Simulation summary

Q: What does HSE06 give for Cu$_{2}$CaSiS$_{4}$ in I-42m?
A: The calculated band gap E$_{g}$ is 3.10 eV.

Task: estimate the HSE06+D3(BJ) result for TaOCl$_{2}$Br in C2/m.
Answer: lowest ω$_{opt}$(Γ) (< 0 if imaginary) 35.89 cm⁻¹